Simulation summary

With DFT-PBEsol, we obtain for an anatase TiO2/SnO2 (100) superlattice (3 and 1 cation planes in turn, stress-free, space group Pmma, the ideal anatase cell's axes, single domain at 0 K and fixed strain) (remark: the same calculation in r2SCAN+rVV10 missed its lab check) a secant permittivity along the layer normal between ±1 MV/cm of 60.4, an induced polarization P_ind (1 MV/cm, E ⊥ layers) of 5.26 μC cm⁻² and an out-of-plane ESD at 1 MV/cm of 2.55 J/cm³.